Task: estimate the DFT-r2SCAN result for HfTa2N (space group P4/nmm).
Answer: enthalpy of formation -0.9 eV per atom

Task: estimate the DFT-PBEsol result for Cu3Ge (space group Pm-3m).
Answer: enthalpy of formation 0.0 eV per atom

Q: What does DFT-PBEsol give for AgRhPdZn (space group F-43m)?
A: The enthalpy of formation is -0.1 eV per atom.

Task: estimate the optB88-vdW result for CaGa2Se4 (space group I422).
Answer: enthalpy of formation -1.0 eV per atom

Q: What does DFT-r2SCAN give for Na4H2O2BrCl (space group Pm)?
A: The enthalpy of formation is -1.7 eV per atom.

Task: estimate the DFT-PBEsol result for TiAlGe (space group P-62m).
Answer: enthalpy of formation -0.4 eV per atom

Task: estimate the PET-OMAD-S (machine-learned potential) result for HfTaC2 (space group Pmmn).
Answer: enthalpy of formation -0.9 eV per atom

Task: estimate the DFT-r2SCAN result for NaCu2PSe2S2 (space group Fmm2).
Answer: enthalpy of formation -0.5 eV per atom

Q: What does MS-PBEl give for Na3TaS4 (space group I-42m)?
A: The enthalpy of formation is -1.2 eV per atom.

Q: What does RPA@r2SCAN give for W2RhAl (space group I4/mmm) (remark: doubtful: it includes the strain energy of another functional's geometry)?
A: The enthalpy of formation is -0.2 eV per atom.

Q: What does rMS-RPBEl give for AlNiF6 (space group R-3) (remark: doubtful: it includes the strain energy of another functional's geometry)?
A: The enthalpy of formation is -2.3 eV per atom.

In the lab, MgAl2O4 (spinel, Fd-3m) shows a formation enthalpy of -2299.3 kJ/mol (298 K).
Q: What does SCAN give for MgAl2O4 (space group R3m) (remark: doubtful: it includes the strain energy of another functional's geometry)?
A: The enthalpy of formation is -3.3 eV per atom.

Experimentally, P4S2 (phase not stated) has a formation enthalpy of -104 kJ/mol (298 K).
Q: What does r2SCAN+D3(BJ) give for P2S (space group P2_1/m)?
A: The enthalpy of formation is -0.1 eV per atom.

Task: estimate the BEEF-vdW result for Sn2Ge3 (space group R3m).
Answer: enthalpy of formation 0.0 eV per atom

Q: What does vdW-DF-C09 give for KLiCu2Br4 (space group I222)?
A: The enthalpy of formation is -1.2 eV per atom.

Task: estimate the DFT-PBEsol result for Mg3Sr3As4P2 (space group P-62m).
Answer: enthalpy of formation -0.7 eV per atom

Task: estimate the PET-MAD-S 1.6 (machine-learned potential) result for InSnIBr2 (space group C2/m).
Answer: enthalpy of formation -0.8 eV per atom

Task: estimate the DFT-PBEsol result for BaLa2ZnTe5 (space group I4/mcm).
Answer: enthalpy of formation -1.3 eV per atom

Q: What does DFT (LDA) give for Ti3GaAl2 (space group Cmmm)?
A: The enthalpy of formation is -0.5 eV per atom.

Task: estimate the DFT-PBEsol result for RbK2Bi (space group Fm-3m).
Answer: enthalpy of formation -0.4 eV per atom

Task: estimate the DFT-HSE06 result for Cs2CdS2 (space group Ibam).
Answer: enthalpy of formation -1.1 eV per atom

Task: estimate the DFT-HSE06 result for Ca2MgAl3 (space group R-3m).
Answer: enthalpy of formation -0.3 eV per atom

Task: estimate the DFT-r2SCAN result for Ti2Si (space group P6_3/mmc).
Answer: enthalpy of formation -0.7 eV per atom

Task: estimate the r2SCAN+rVV10+SOC result for AgSr2Br5 (space group C2/c) (remark: doubtful: it includes the strain energy of another functional's geometry).
Answer: enthalpy of formation -2.1 eV per atom